Calculated properties

Within GFN1-xTB (tight binding), ZnGa₂O₄ spinel is found to have a volume of 11.7 Å³/atom.
ordered Sn₀.₅Ge₀.₅ [#164] (under 4 GPa) was studied in r²SCAN, where its computed band gap equals 0.00 eV.
strontium platinum hydride (Sr₂PtH₄) [#139] (+2% (001) biaxial strain, out-of-plane dimension fixed) was studied in optB88-vdW (remark: without LO-TO splitting), where its highest zone-center phonon frequency equals 1978 cm-1.
Within PBE0, ordered Sr₂ZnSb₀.₅As₀.₅Bi [#8] is found to have a volume of 32.5 Å³/atom.
XeF₂ [#139] (under 6 GPa) was studied in HSE06+D3, where its computed smallest direct gap equals 3.917 eV.
hafnium titanium carbide (HfTi₅C₃) [#157] was studied in HSE, where its volume equals 13.7 Å³/atom.
Within r²SCAN, NaScGeO₄ [#82] is found to have a computed band gap of 4.62 eV.
Within r²SCAN, ordered CdS₀.₇₅Te₀.₂₅ [#8] (uniaxial ε_[100] = -1.5%, ε_⊥ = 0) is found to have a lowest optical phonon at the zone centre (negative if imaginary) of 29.03 cm⁻¹.
SrZn2AlGe [Fmm2] was studied in r²SCAN, where its volume equals 20.3 Å³/atom.
Within GAM, intermetallic HfPt₂Cu [#123] is found to have a density of states within about 0.2 eV of the Fermi level of 0.629 states/eV per atom and a mean Fermi velocity of 3.592 10⁵ m/s.
Hf₂SnSSe₅ [#8] was studied in vdW-DF2, where its lowest optical phonon at the zone centre (negative if imaginary) equals 32.55 cm⁻¹.
Within AM05+U+SOC, Cs₂MnCl₄Br₂ [#139] is found to have a net magnetic moment of 0.34 μB/atom.
InGaPSb [P3m1] (-2% biaxial strain in the (0001) plane) was studied in GGA-PBEsol, where its density of states within about 0.2 eV of the Fermi level equals 0.217 states/eV per atom, its mean Fermi velocity equals 3.829 10⁵ m/s, its energy relative to the unstrained cell equals 6.728 meV/atom and its mean in-plane stress, positive in tension equals -1.975 GPa.
CuGeNS [#186] was studied in HSE, where its computed band gap equals 0.00 eV.
BaSrSe2O6 [R-3] (+1.5% uniaxial strain along [1-100], other dimensions held) was studied in r²SCAN, where its energy relative to the unstrained cell equals 1.219 meV/atom and its uniaxial stress, positive in tension equals 1.426 GPa.
V2NiSi2 [Immm] was studied in mBEEF, where its density of states within about 0.2 eV of the Fermi level equals 0.439 states/eV per atom.
NaCd₂InSe₂S₂ [#42] was studied in DFT-LDA, where its formation energy equals -0.71 eV/atom.
Within rVV10, Sn6AsP5 [Cm] is found to have a bulk modulus of 34 GPa.
Within PET-MAD-S 1.6 (machine-learned potential), ordered TaGe₀.₅Si₁.₅ [#38] is found to have a shear modulus (Hill average) of 132.0 GPa, a Young's modulus (Hill average) of 307.4 GPa, a Poisson's ratio (Hill average) of 0.165, a longitudinal speed of sound in a polycrystal of 5.803 km/s, a transverse speed of sound in a polycrystal of 3.676 km/s and an elastic Debye temperature of 491.4 K.
Within B3PW91, thallium palladium mercury chloride (Tl₂PdHgCl₆) [#12] is found to have a computed band gap of 3.19 eV.
francium potassium scandium iodide (Fr₂KScI₆) [#225] was studied in r²SCAN (remark: without LO-TO splitting), where its highest zone-center phonon frequency equals 206 cm-1.
Within SevenNet-l3i5 (machine-learned potential), tantalum vanadium nitride (TaV₃N₄) [#35] (remark: without LO-TO splitting) is found to have a highest zone-center phonon frequency of 674 cm-1.
CoTeO [#129] was studied in PBEsol+DMFT, where its largest lasting moment of a d shell in the paramagnet equals 2.811 μB and its largest instantaneous moment of a d shell equals 2.858 μB.
Within GGA-PBEsol, ordered Y₂In₁.₅Ga₀.₅Se [#6] (uniaxially strained by +1.6% along [010]) is found to have a computed band gap of 0.00 eV.
Within HSE, cadmium zinc sulfide (CdZn₆S₇) [#160] ([112̄0], [0001] shear strain component = +5.4%) is found to have a computed smallest direct gap of 2.723 eV, an energy relative to the unstrained cell of 5.024 meV/atom and a shear stress of 1.439 GPa.
Within HSE, zirconium molybdenum vanadium nitride (ZrMo₄VN₆) [#146] is found to have a volume of 9.8 Å³/atom.
Within HSE, BaCuP [P63/mmc] is found to have a volume of 23.6 Å³/atom.
Within HSE, CaNiAgSi2 [I-4m2] is found to have a lowest optical phonon at the zone centre (negative if imaginary) of 109.0 cm⁻¹.
intermetallic Zr₃AuZn₂ [#99] was studied in PBEsol+SOC, where its density of states within about 0.2 eV of the Fermi level equals 0.492 states/eV per atom.
Within SevenNet-l3i5 (machine-learned potential), scandium tantalum oxide (ScTaO₄) [#119] (remark: without LO-TO splitting) is found to have a highest zone-center phonon frequency of 658 cm-1.
Within HISS, NaSrRhF6 [P312] (remark: doubtful) is found to have a hole mass (harmonic mean over directions) of 8.859 m_e.
Sc3PTe2 [I4/mmm] was studied in r²SCAN, where its elastic constant C33 equals 65.51 GPa, its elastic constant C44 equals 32.95 GPa, its Poisson's ratio (Hill average) equals 0.235, its longitudinal speed of sound in a polycrystal equals 4.772 km/s, its transverse speed of sound in a polycrystal equals 2.810 km/s and its elastic Debye temperature equals 323.6 K.